Calculated properties

With CCSD(T)//ωB97X-D3(BJ), we obtain for dissociative ionization of gaseous PO(OH)₂ to PO(OH)⁺ + OH + 2e⁻ by electron impact (remark: not checked against measurements) a 0 K thermochemical threshold energy of 13.31 eV. Calculations on dissociative electron capture by gaseous YH₂(NH₂) to give YH(NH₂)⁻ and atomic hydrogen with B2GP-PLYP-D3(BJ)//ωB97X-D3(BJ) (remark: not checked against measurements) yield a 0 K thermochemical threshold energy of 2.20 eV.